Computed values

At the HISS level, hydrogen at an interstitial site complexed with boron on the aluminum site in AlN (total spin moment of 1 μB in the 0 charge state and 0 μB in the -1 charge state, with a metastable structure in the 0 charge state) (remark: one charge is never the lowest (negative U)) shows a mass-weighted displacement ΔQ between the charge states (0/-1) of 1.21 amu^½ Å and a largest displacement of an atom between the charge states (0/-1) of 0.14 Å.

At the r²SCAN level, cleavage fracture along a (100) sheet of H_i defects in Mo in Im-3m, #229 (H at the cleaved surface after relaxation, H areal density 2.52 nm⁻², i.e. 1 per 4 in-plane primitive cells, uncharged cell, interlayer spacing 1.58 Å at the cut) (remark: r2SCAN probably overstates the clean faces' magnetism) shows a Bader charge of H of -0.48 e, a shortest H-Mo distance of 1.922 Å and a height of H above the outermost host atom of 1.42 Å.

According to r2SCAN with half a core hole, an O atom (of a hydroxyl; neighbours In at 2.15 Å (which has 5 O), In at 2.23 Å (5 O), In at 2.44 Å (6 O); H at 0.983 Å; 0.98 Å from the defect) at interstitial H (charge +1; as a hydroxyl; nearest metals In at 2.6 Å, In at 2.8 Å, In at 2.9 Å, In at 2.9 Å and In at 3.1 Å) in amorphous In-Zn oxide (In:Zn = 5:1) (remark: such values missed their lab check; a learned potential made the glass) has a shift of the onset of the O K-edge absorption (relative to the same atom without the defect) of 2.36 eV and a shift of the centroid of the O K-edge absorption (relative to the same atom without the defect) of 1.45 eV.

At the r2SCAN+rVV10 level, perovskite-type SrTiO3 in which calcium replaces 2 of the strontium atoms and zirconium replaces 2 of the titanium atoms in 8 formula units (one special quasirandom structure, stress-free, space group P1) (remark: not checked against measurements) shows an effective coordination number of Sr of 9.7, a largest displacement of Sr from its ideal site of 0.21 Å, a mean bond length of Ti of 1.944 Å, a shortest bond of Ti of 1.826 Å, an effective coordination number of Ti of 5.5 and a largest displacement of Ti from its ideal site of 0.17 Å.

According to HSE06 band edges on the r2SCAN+rVV10 line-up, a shorted capacitor of wurtzite AlN (0001) on Pt(111) and under Ti-ended TiN(111) (8 cation planes thick, fcc Pt and rock-salt TiN strained to fit the film, abrupt single-domain model, polarized away from the top interface) (remark: this method missed its lab check) has an electron barrier (interface that the polarization points away from) of 2.24 eV, an electron barrier (interface that the polarization points toward) of 3.60 eV, a hole barrier (interface that the polarization points away from) of 3.47 eV and a hole barrier (interface that the polarization points toward) of 2.11 eV.

According to r²SCAN, an O atom (bonded to 2 In and 1 Ga at 1.85 to 2.20 Å) in a-InGaO (In:Ga = 1:2) (melt-quench model no. 7, without defects) (remark: such values missed their lab check; a learned potential made the glass) has a quadrupole coupling C_Q of ¹⁷O of 4.66 MHz and a field-gradient asymmetry η of 0.22.

According to r2SCAN on HSE06 geometries, gold on the zirconium site in baddeleyite (ZrO2) (charge 0, spin 1/2, about C1 symmetry, nucleus: Zr with 7 O at 2.08 to 2.18 Å, 2.08 Å from the atom with the most spin) (remark: this charge is never the stable one; the isotropic part is numerically unsure by about 3 MHz; the isotropic part lacks core polarization; in a test radical the isotropic part was over 25% off the all-electron value) has an isotropic ⁹¹Zr hyperfine coupling a of 13.2 MHz.

At the rev-vdW-DF2//r2SCAN+rVV10 level, the etch step (*Ge)2(*SiH)Ge• + CHF3(g) → (*Ge)2(*SiH)GeF + CHF2(g) (the dangling bond taking F from CHF3) on (2×1) Si0.5Ge0.5(100) with one hydrogen atom chemisorbed on each atom of the surface dimers (A_cell = 1.22 nm²) (remark: not checked against measurements; one random arrangement of the alloy) shows an adsorption energy before reaction (negative if bound) of -0.18 eV, a reaction energy (from the separated reactants to the separated products) of 0.66 eV, a reaction energy (from the separated reactants to the adsorbed products, before desorption) of 0.49 eV and a desorption energy of the gaseous product of 0.17 eV.

At the r2SCAN on r2SCAN+rVV10 geometries level, a surface Hf atom (bonded to 4 O and 2 F, and to O of the adsorbate; 1.0 Å below the adsorbate-free surface's top heavy atom) beside intact adsorbed acetic acid on fluorinated m-HfO2(001) with 7.6 bridging F/nm² (0.95 nm⁻² coverage) (remark: one of several forms of this termination; the surface is metastable, as it has a lower form) shows a Bader charge of Hf (ground state) of 2.70 e and a Bader charge of Hf (with the core hole, counting its charge) of 2.87 e.

According to r2SCAN+rVV10 on rescaled r2SCAN geometries, one fluorine atom captured by a single vacancy in Os in P63/mmc, #194 (F coordinated by 3 Os, vacancy formation energy included, F referenced to gas-phase F2) (remark: not checked against measurements) has a solution energy (without zero-point energy) of 2.98 eV and a solution energy (with zero-point energy from r2SCAN) of 3.01 eV.

At the RPBE on rescaled r2SCAN geometries level, iodine at an interstitial site in RhSi in Pnma, #62 (energetically most favorable site, I supplied by HI precursor, H2 given off) (remark: not checked against measurements; the lowest interstitial has a host atom off its site, which may take a high barrier to reach; the small cell strains the interstitial, raising its energy) shows a solution energy (without zero-point energy) of 6.07 eV and a solution energy (with zero-point energy from r2SCAN) of 6.09 eV.

At the PBEsol on rescaled r2SCAN geometries level, a freestanding NW (wire axis ∥ [10-10], D = 0.62 nm) of Ta2N in P-3m1, #164 (modeled as a periodic Ta8N4 cell of 12 atoms) (remark: this method missed its lab check on elements' work functions) shows a work function of 3.83 eV.